Calculated properties

Within r2SCAN+rVV10, Fm-3m Pt(100) on Pnma SrHfO3(010), fit 2 is found to have a minimum interfacial distance of 2.07 angstrom and an interfacial dipole shift of 1.61 eV.
a cubic FeCo (110)/perovskite LaLuO$_3$ (100) junction was studied in r2SCAN+rVV10, where its minimum interfacial distance equals 1.88 angstrom and its interfacial dipole shift equals 1.61 eV.
F-43m ZnTe(100) on R-3 Ba2BiSbO6(01-12), fit 3 was studied in r2SCAN+rVV10, where its minimum interfacial distance equals 1.89 angstrom.
a hexagonal VB$_2$ (10$\bar{1}$2)/cubic GaSb (110) junction was studied in r2SCAN+rVV10, where its minimum interfacial distance equals 2.15 angstrom and its interfacial dipole shift equals -0.508 eV.
Cmce Ga(111) on Fd-3m C(110), fit 3 was studied in r2SCAN+rVV10, where its minimum interfacial distance equals 2.03 angstrom.
a fcc Pt (111)/scheelite CaWO$_4$ (112) junction, coincidence cell 2 was studied in r2SCAN+rVV10, where its minimum interfacial distance equals 2.00 angstrom and its interfacial dipole shift equals 0.699 eV.
Within r2SCAN+rVV10, a cubic LaZn (100)/cubic SrO (100) junction is found to have a minimum interfacial distance of 2.11 angstrom and an interfacial dipole shift of 2.71 eV.
a cubic TiIr$_3$ (100)/hexagonal GaN (11$\bar{2}$0) junction was studied in r2SCAN+rVV10, where its minimum interfacial distance equals 1.92 angstrom and its interfacial dipole shift equals 0.341 eV.